First-principles data

Crystal & Space group & Case & Functional & Remark & Three-axis-averaged transverse orbital Δρ/ρ(0) at Bℓ = 100 T nm (ℓ the mean free path) [%] & Three-axis-averaged transverse orbital Δρ/ρ(0) at Bℓ = 1000 T nm (ℓ the mean free path) [%] & Relative resistivity change from orbital motion in a longitudinal magnetic field, averaged over three axes at Bℓ = 100 T nm [%] & Relative resistivity change from orbital motion in a longitudinal magnetic field, averaged over three axes at Bℓ = 1000 T nm [%] \\
\hline
Bi9I2 & P21/m & r2SCAN structure, axes b < a < c & PBEsol + Boltzmann transport with a constant mean free path & not checked against measurements; without dispersion, so weakly bound layers or chains may lie too far apart & 4.7 & 110 & 2.6 & 42 \\
C14 YOs2 & P63/mmc & r2SCAN structure & r2SCAN+SOC + Boltzmann transport with a constant mean free path & not checked against measurements & 1.2 & 45 & 0.44 & 13 \\
intermetallic K2Au3 & Immm & r2SCAN structure, axes a < b < c & r2SCAN + Boltzmann transport with a constant mean free path & not checked against measurements & 1.1 & 27 & 0.40 & 8.6 \\
V2CAs & P63/mmc & r2SCAN structure & r2SCAN+SOC + Boltzmann transport with a constant mean free path & not checked against measurements & 1.5 & 39 & 0.34 & 8.9 \\
scandium nickel germanide (Sc3Ni4Ge4) & Immm & r2SCAN structure, axes a < b < c & LAK + Boltzmann transport with a constant mean free path & not checked against measurements & 3.0 & 68 & 1.5 & 26 \\
intermetallic Zr5CdPb3 & P63/mcm & r2SCAN structure & HSE06 + Boltzmann transport with a constant mean free path & not checked against measurements & 3.0 & 78 & 1.7 & 27 \\
intermetallic BaCuBi & P63/mmc & r2SCAN structure & PBEsol + Boltzmann transport with a constant mean free path & not checked against measurements; without dispersion, so weakly bound layers or chains may lie too far apart; its Fermi surface is small, so slight doping could change this greatly; it has a gap, or nearly one, in some functional, so may be no metal & 3.1 & 170 & 0.12 & 1.7 \\
Sc2Ir5SiB2 & P4/mbm & r2SCAN structure & r2SCAN + Boltzmann transport with a constant mean free path & not checked against measurements & 1.8 & 41 & 1.5 & 30 \\
intermetallic SrBi3 & Pm-3m & r2SCAN structure & r2SCAN+SOC + Boltzmann transport with a constant mean free path & not checked against measurements; without dispersion, so weakly bound layers or chains may lie too far apart & 1.6 & 33 & 0.71 & 12 \\
nickel palladium silicide (NiPdSi) & P-62m & r2SCAN structure & HSE06 + Boltzmann transport with a constant mean free path & not checked against measurements & 1.3 & 49 & 0.40 & 11 \\
cubic tantalum(IV) carbide & - & r2SCAN structure & PBEsol + Boltzmann transport with a constant mean free path & not checked against measurements & 0.26 & 11 & 0.10 & 3.1 \\
Mg2TiIr5B2 & P4/mbm & r2SCAN structure & HSE06 + Boltzmann transport with a constant mean free path & not checked against measurements & 2.5 & 60 & 0.95 & 20 \\